AB-type thermal ALD of Mo on the Mo(321) substrate (A = Mo(N(CH3)2)4, B = B2H6), doses: 10 Pa for 2 s then 100 Pa for 10 s, with 5 s purges | a mean-field microkinetic model on optB88-vdW//rev-vdW-DF2 (worse than guessing on published processes) (remark: this model missed its lab check; every site acts as a step edge in the model; the model has no sink for the precursor's carbon, so any that stays limits growth; saturation is unsure, as dense layers rebuild the surface; no growth of Mo, with solid B favoured; that may be false, as this functional puts deposition too far uphill) | net Mo growth per cycle (200 °C): 0.00 atoms/nm² | net Mo growth per cycle (400 °C): 0.00 atoms/nm²
thermal ALD of MoSi2 on Si-terminated tetragonal MoSi2(112) from Mo(PF3)6, then Si2Cl6, then H2, doses: 10 Pa for 2 s then 100 Pa for 10 s then 100 Pa for 10 s, with 5 s purges | a mean-field microkinetic model on rev-vdW-DF2 (worse than guessing on published processes) (remark: this model missed its lab check; no growth of MoSi2; that may be false, as this functional puts deposition too far uphill) | net Mo growth per cycle (100 °C): 0.00 atoms/nm² | net Si growth per cycle (100 °C): 0.00 atoms/nm² | net Mo growth per cycle (200 °C): 0.00 atoms/nm² | net Si growth per cycle (200 °C): 0.00 atoms/nm² | net Mo growth per cycle (300 °C): 0.00 atoms/nm² | net Si growth per cycle (300 °C): 0.00 atoms/nm²
thermal ALD, film: Mo3Si, starting surface: Mo3Si(110), Si-terminated, pulse sequence: Mo(C6H6)2, SiH2I2, doses: 10 Pa for 2 s then 100 Pa for 10 s, with 5 s purges | a mean-field microkinetic model on r2SCAN+rVV10//rev-vdW-DF2 (worse than guessing on published processes) (remark: this model missed its lab check; the model has no sink for the precursor's carbon, so any that stays limits growth; no growth of Mo3Si, with solid SiC favoured; that may be false, as this functional puts deposition too far uphill; the lack of growth may be false, as a ligand can't leave in the model) | net Mo growth per cycle (100 °C): 0.00 atoms/nm² | net Si growth per cycle (100 °C): 0.00 atoms/nm² | net Mo growth per cycle (200 °C): 0.00 atoms/nm² | net Si growth per cycle (200 °C): 0.00 atoms/nm²